Calculated properties

At the r²SCAN level, the (001) surface of LaLu7Ir8 in P4/mmm shows a surface energy of 1.04 J/m². At the r²SCAN level, AcPdGe₂(013) in Immm, orthorhombic shows a vacuum work function of 3.18 eV. At the GGA-PBE level, a surface of NC–Si–NH–Si(O)–F dimers strained by −1% shows a combined strain and steric hindrance energy of 0.93 eV per dimer and an IP of 6.73 eV. According to DD-RSH-CAM with spin-orbit coupling, Ba₂ZnAsN in P2₁/m, monoclinic has a theoretical bandgap difference (lowest direct − fundamental, DD-RSH-CAM) of 0.05 eV. At the HSE level, Ba₅W₂O₁₁ in Immm, orthorhombic shows a theoretical Eg^dir of 4.04 eV. According to r²SCAN, PON in P2₁2₁2₁, orthorhombic (spin polarization neglected) has a volumetric mass density of 2.77 g/cm^3 and an atomisation energy per atom of 4.94 eV atom⁻¹. At the GGA-PBE level, rock-salt LaO(100) in Fm3̄m, cubic shows a surface energy of 0.74 J/m². According to r²SCAN, KY2AgS4 in R3m has a formation energy from the elements of -1.87 eV atom⁻¹. At the r²SCAN level, Na16WMo7O32 in P-43m shows a theoretical band gap of 4.87 eV. At the GGA-PBE level, RePt(001) in Pmma, orthorhombic shows a surface energy of 2.22 J/m². At the r²SCAN level, Ba₃Cd₂Zn₄O₉ in C2/m, monoclinic shows a mean atomic volume of 14.3 A^3/atom. According to r²SCAN, the (11-20) surface of SrPd5 in P6/mmm has a surface energy of 1.39 J/m². At the r2SCAN+rVV10 level, AcRh(100) in Fm3̄m, cubic shows a surface energy of 0.95 J/m². According to RPBE harmonic vibrations, Au3Pd/Os/Ir(111) at +0.8% strain, 90 °C has an atop M–CO stretch frequency of 381 cm^-1. At the DFT code (PBEsol) level, WSe2: monolayer WSe2 with 3 Si added and 2 Se removed, structure d34c9e shows an energy change from the start of 1.36 eV. According to TASK, OsPS in P2₁/c, monoclinic has a theoretical band gap of 1.12 eV. According to r2SCAN+rVV10, the (100) surface of InTeBr in P21/c has a surface energy of 0.11 J/m². According to GGA-PBEsol, the NbN gate on 1.8-nm-thick HfO₂ and 1-nm-thick SiO₂ with 1 lanthanum atom(s) in the capping plane, 3 nitrogen atom(s) in the oxygen plane and 2 vacant site(s) in the second plane has an interfacial work of separation of 6.51 J/m². At the r²SCAN level, cubic double perovskite Pb₂ScSbO₆ shows a volumetric mass density of 8.43 g/cm^3, an energy above the convex hull of competing phases of 34 meV per atom and an atomisation energy per atom of 4.94 eV atom⁻¹. At the HSE level, Li₃TcO₅ in P1̄, triclinic shows a theoretical band gap of 2.76 eV. At the r²SCAN level, NpPuO₆ in P1̄, triclinic shows a magnetization M of 0.12 Bohr magnetons per atom. According to GGA-PBE, CsPa₂As₃ in P3̄m1, trigonal has a mean atomic volume of 30.0 A^3/atom. At the r2SCAN Berry phase and orbital centroids level, hBN with C on B(0,0) B(1,2) N(1,1) N(1,2) and O on N(-1,1) and Be on B(-1,1) at (+1, +1)% strain shows a linear Stark shift dipole moment of 18.6 D. At the r²SCAN level, RbPb₂F₅ in Cccm, orthorhombic shows a mean atomic volume of 20.6 A^3/atom. At the VASP (PBEsol with hybrid band edges) level, GaSb:Zn (N_Zn = 10^18.82 cm⁻³, T_growth = 500 °C, anion share = 0.7) shows a log10 of the p-type carrier density in 1/cm³ of 18.82, a log₁₀ solid solubility (cm⁻³) of 20.20 and a supersaturation (μ − μ_sat) of -0.526 eV. At the r²SCAN level, K₂CdSiO₄ in Pc, monoclinic shows a volumetric mass density of 3.72 g/cm^3 and an atomisation energy per atom of 4.56 eV atom⁻¹. At the r²SCAN level, Eu₃O₄Br in P4/mmm, tetragonal shows a volumetric mass density of 6.94 g/cm^3 and an atomisation energy per atom of 5.31 eV atom⁻¹. In the lab, Eu3O4Br (phase not stated) shows a density of 6.799 g/cm³ (orthorhombic). According to r2SCAN+rVV10, Ac3SbSe3 in Pnma has a volumetric mass density of 7.13 g/cm^3, an energy above the convex hull of competing phases of 122 meV per atom and an atomisation energy per atom of 5.21 eV atom⁻¹. According to r²SCAN, As in Si(001) at −4% strain under H at Δμ = −0.22 eV has a surface free energy γs of 0.510 J/m², a clearing chemical potential of -1.02 eV, a mean surface stress of 1.07 N/m, a distance in chemical potential to a phase boundary of 0.12 eV and a segregation energy (E_segr) of -0.903 eV. According to r²SCAN, LaPdBi₂ in P4/nmm, tetragonal has a mean atomic volume of 27.6 A^3/atom. At the GGA-PBE level, BaRhGe₃ in I4mm, tetragonal shows a mean atomic volume of 21.6 A^3/atom. At the r²SCAN level, a H interstitial defect in LaPd in Cmcm, orthorhombic shows an interstitial hydrogen binding energy of 0.57 eV, a V(host + one H atom) − V(host) of 0.9 Å³ and a Δμ_tot of the cell upon incorporation of a single H atom of 0.00 μ_B.